Calculated properties

formula; symmetry; case; functional; remark; γ_surf [J m-2]; expt.
Rb2LiFeF6; P-3m1; (11-20) surface plane, 6.1-Å-thick slab; MACE-MPA-0+D3(BJ) (machine-learned potential); -; 0.40; -
Cd2ZnS3; C2; (100) surface, 6.0 Å film; r2SCAN+D4; doubtful: it includes the strain energy of another functional's geometry; 0.60; -
wurtzite MgTe; P63mc; (11-20) surface, 20.5 Å film; PW91; -; 0.32; -
In5P2As2Sb; Imm2; (100) surface, 6.6 Å film; MACE-MPA-0+D3(BJ) (machine-learned potential); -; 0.67; -
AgCuS; Cmcm; (100) surface, 3.9 Å film; vdW-DF-C09; doubtful: it includes the strain energy of another functional's geometry; 0.69; -
MnP-type NiSi; Pnma; (100) surface, 7.8 Å film; PBEsol; doubtful: it includes the strain energy of another functional's geometry; 2.43; -
face-centered cubic Ba; -; (111) surface plane, 3.6-Å-thick slab; MS2; -; 0.37; -
alpha-quartz SiO2; -; (0001) surface plane, 5.5-Å-thick slab; PBE+D3(BJ); doubtful: it includes the strain energy of another functional's geometry; 2.23; SiO2 (quartz, P3121): mean surface energy = 0.78 J/m² (powder)